[DFT (r2SCAN)] Rh9PdPt2 (P4/mmm): mean Bader charge (Rh) = 0.07 e, mean Bader charge (Pd) = -0.08 e, mean Bader charge (Pt) = -0.30 e
[DFT (r2SCAN)] Hf2TiInB (P4/mmm): resistivity times mean free path along worst axis = 203 ×10⁻¹⁶ Ω m²
[r2SCAN+rVV10] CsAg2TaS4 (Ama2): hole mass (along c) = 0.70 m_e, hole mass (along b) = 8.2 m_e, hole mass (along a) = 10 m_e
[DFT (r2SCAN)] Pd3In (Pm-3m): bulk modulus = 161 GPa